Simulation summary

With MACE-MPA-0 (machine-learned potential), we obtain for Al4B3P3As4 in R3m (-0.75% uniaxial strain along [0001]) an energy relative to the unstrained cell of 0.401 meV/atom and a uniaxial stress, positive in tension of -0.945 GPa.

With r²SCAN, we obtain for Cu₂GaAlSe₄ in Aem2 (+3.6% (001) biaxial strain, out-of-plane dimension fixed) an energy relative to the unstrained cell of 23.19 meV/atom and a mean in-plane stress, positive in tension of 4.381 GPa.

With MACE-MPA-0 (machine-learned potential), we obtain for Hf₂TiNi₄Ge₄ in Immm (under uniaxial strain of +0.8% in the [010] direction) an energy relative to the unstrained cell of 0.438 meV/atom and a uniaxial stress, positive in tension of 1.197 GPa.

Calculations on Sr₃Ca₃HfO₈ in C2/m (under uniaxial strain of -2% in the [001] direction) with PBEsol yield an energy relative to the unstrained cell of 3.262 meV/atom and a uniaxial stress, positive in tension of -3.191 GPa.

Calculations on NiPd₅Si₃ in I4̄m2 (under uniaxial strain of -1% in the [100] direction) with SevenNet-l3i5 (machine-learned potential) yield an energy relative to the unstrained cell of 0.566 meV/atom and a uniaxial stress, positive in tension of -1.169 GPa.

Calculations on Pb3Sn2Se5 in I4/mmm (+0.5% biaxial strain in the (001) plane) with PBEsol yield an energy relative to the unstrained cell of 0.591 meV/atom and a mean in-plane stress, positive in tension of 0.720 GPa.

Calculations on Pb₂ZrSnO₆ in Pmm2 (under biaxial strain of +1% in the (001) plane) with WC yield an energy relative to the unstrained cell of 2.382 meV/atom and a mean in-plane stress, positive in tension of 2.645 GPa.

With rev-vdW-DF2, we obtain for InGa3Tl4Se8 in P3m1 (-0.5% biaxial strain in the (0001) plane) an energy relative to the unstrained cell of 0.371 meV/atom and a mean in-plane stress, positive in tension of -0.359 GPa.

With SG4, we obtain for LaAg2O4 in I41/a (-1.5% biaxial strain in the (001) plane) an energy relative to the unstrained cell of 3.442 meV/atom and a mean in-plane stress, positive in tension of -2.523 GPa.

Calculations on CO₂ in Pa3̄ (under uniaxial strain of -1.5% in the [110] direction) with PET-OMat-S+D3(BJ) (machine-learned potential) yield an energy relative to the unstrained cell of 0.088 meV/atom and a uniaxial stress, positive in tension of -0.126 GPa.

Calculations on InAlTe₂ in Cm (+3% [100] uniaxial strain, lateral dimensions fixed) with r²SCAN yield an energy relative to the unstrained cell of 4.469 meV/atom and a uniaxial stress, positive in tension of 1.415 GPa.

With LDA, we obtain for SiGe₃ in P3m1 (under biaxial strain of +1.5% in the (0001) plane) an energy relative to the unstrained cell of 5.735 meV/atom and a mean in-plane stress, positive in tension of 2.776 GPa.

Calculations on LiCrO2 in C2/m (+1.5% biaxial strain in the (001) plane, other dimensions held) with rigid-ion Morse (force field) (remark: doubtful: it relaxed to a cell whose proportions differ from the given one's by over 8%) yield an energy relative to the unstrained cell of 5.747 meV/atom and a mean in-plane stress, positive in tension of 6.741 GPa.

Calculations on chalcopyrite AgAlS2 in I-42d (+2% biaxial strain in the (100) plane, other dimensions held) with PBEsol yield an energy relative to the unstrained cell of 7.293 meV/atom and a mean in-plane stress, positive in tension of 2.880 GPa.

With MACE-MPA-0 (machine-learned potential), we obtain for BaMgF₄ in Cmcm (+3% [010] uniaxial strain, lateral dimensions fixed) an energy relative to the unstrained cell of 2.269 meV/atom and a uniaxial stress, positive in tension of 1.564 GPa.

Calculations on Sc6SnGeS4 in C2/m (+2% uniaxial strain along [010]) with SevenNet-0 (machine-learned potential) yield an energy relative to the unstrained cell of 1.331 meV/atom and a uniaxial stress, positive in tension of 1.071 GPa.